Computed values

compound & space group & case & theory & remark & ⁹¹Zr principal hyperfine coupling constant of smallest magnitude [MHz] & intermediate-magnitude principal value of the ⁹¹Zr hyperfine tensor [MHz] & A(⁹¹Zr) principal value (largest in magnitude) [MHz] \\
\hline
monoclinic ZrO2 & P21/c & N on O's site next to N on O's site, charge -1, spin 1/2, on the O site with 4 Zr at a mean 2.21 Å and the O site with 4 Zr at a mean 2.21 Å, about Ci symmetry, nucleus: Zr with 6 O at 2.07 to 2.27 Å and 1 N at 2.27 Å, 2.27 Å from the atom with the most spin, mean of 2 alike & HSE06 & this charge is never the stable one; the isotropic part is numerically unsure by about 3 MHz; the isotropic part lacks core polarization & -9.44 & -9.70 & -19.3 \\